First-principles data

| Crystal | Space group | Case | Method | Result | experiment |
|---|---|---|---|---|---|
| orthorhombic Cs₃Mn₃InAsF₉ | C222 | - | DFT (r2SCAN) | net spin moment 0.0 μB per atom | - |
| orthorhombic SrGeO₂ | Pnma | - | DFT (r2SCAN) | net spin moment 0.0 μB per atom | - |
| orthorhombic SiP | Cmc2₁ | - | r2SCAN+rVV10 | shear modulus of elasticity 25 GPa; elastic modulus 61 GPa | - |
| CsRb2AuPb2Sn2 | Pmmn | - | r2SCAN+rVV10 | volume per atom 40 Å³/atom | - |
| trigonal Sr₃Er₂Ru₁₂O₃₆ | P3̄m1 | transition: Néel | r2SCAN fit to orders | mean-field T_N from exchange constants fitted to magnetic orderings 913 K; Weiss constant from a fit to ordered spin states -1056 K; width of the magnon spectrum from mapping the energies of magnetic orders onto a spin model 162 meV; spin-wave velocity vsw from exchange constants fitted to different magnetic orders 46.1 km/s | - |
| triclinic Rh₃F₄ | P1̄ | - | DFT (r2SCAN) | E_form -1.3 eV per atom | - |
| CoF3 | C2/c | - | r2SCAN+U | volumetric mass density 4.01 g/cm^3 | CoF3 (R-3c): density 3.89 g/cm³ (293 K) |
| Sm2MgO4 | Pbam | - | r2SCANh | volume per atom 13 Å³/atom | - |